* MoW2Fe3Ge2 in Pmmm, No. 47: rSCAN (remark: doubtful: it includes the strain energy of another functional's geometry) mixing energy relative to Mo3Fe3Ge2 and W3Fe3Ge2 in the Pmmm structure 11.28 meV/atom